{"formula": "Cs2InScS4", "sg": "P-3m1, No. 164", "xc": "HSE06", "me* [m_e]": 0.73}